Simulation summary

[r2SCAN meta-GGA] Lu3Fe6Ge2SiC3 in Cmcm: formation energy from the elements = -0.39 eV atom⁻¹
[r2SCAN meta-GGA] Ga1 O4 Y1 Zn1 in P21/c: atomic volume = 12.2 Å^3/atom